TaIrSi in Pnma / r2SCAN+rVV10 / bulk modulus: 284 GPa
Tl₂PdTe₂ in Immm / r2SCAN+rVV10 / formation energy: -0.32 eV per atom
TmFePd₆(113) slab in P4/mmm / r2SCAN meta-GGA / surface energy: 1.66 J/m²
MnFe₆In₄SnO₁₈ in P312 / r2SCAN+U, by a search for non-collinear orders / net moment with spins free to turn: 3.95 μB per formula unit